First-principles data

[DFT-r2SCAN] (010)-oriented ZrTiN surface (space group C2/m, monoclinic), 7.9 Å thick layer: mean distance to the nearest neighbour = 2.046 Å, distance between the film's outermost nuclei = 6.261 Å, shortest distance between two atoms = 1.933 Å